Simulation summary

compound  case  functional  remark  A_iso(⁸⁹Y) [MHz]  anisotropic ⁸⁹Y hyperfine parameter b (A∥ = a + 2b) [MHz]
bixbyite yttria  Fe at the Y position, charge +1, spin 2, on the Y site with 6 O at a mean 2.28 Å, about Ci symmetry, nucleus: Y with 6 O at 2.22 to 2.39 Å, 3.43 Å from the atom with the most spin, mean of 2 alike  r2SCAN on HSE06 geometries  hardly checked against measurements for such a metal; the isotropic part lacks core polarization  -1.88  -0.29